| Formula | Space group | Case | Theory | Result |
|---|---|---|---|---|
| Au3 In2 Pd1 (100) | C2/m | 17.8 Å film | DFT (LDA) | electronic density of states near the Fermi level (within about 0.2 eV) 0.318 states/eV per atom |
| Co1 Pd1 | - | (10-10) thin film, about 9 Å thick ({211} on the underlying cubic axes), with Pt for the outermost Pd | TM | electronic density of states near the Fermi level (within about 0.2 eV) 1.211 states/eV per atom; spin polarization near the Fermi level -52.76 %; highest spin magnetic moment among all atomic sites 1.987 Bohr magnetons |
| ScAu | - | (110) film, about 14 Å thick | DFT-PBEsol | electronic density of states near the Fermi level (within about 0.2 eV) 0.901 states/eV per atom |
| Ga2 O1 Y4 (100) | I4/mmm | 4.5 Å film | DFT-PBEsol | electronic density of states near the Fermi level (within about 0.2 eV) 0.706 states/eV per atom |
| Rh1 Ta2 Zr2 | I4/mmm | - | r²SCAN-L | electronic density of states near the Fermi level (within about 0.2 eV) 0.999 states/eV per atom |
| O5 Ti4 (001) | I4/m | 8.3 Å film | DFT-r2SCAN | electronic density of states near the Fermi level (within about 0.2 eV) 0.394 states/eV per atom |
| Hf2 N4 Nb1 Zr1 (100) | I-4m2 | 4.5 Å film | DFT-HSE06 | electronic density of states near the Fermi level (within about 0.2 eV) 0.331 states/eV per atom |
| Ge3 La1 Pt1 (100) | P2/m | 12.7 Å film | DFT-PBEsol | electronic density of states near the Fermi level (within about 0.2 eV) 0.447 states/eV per atom |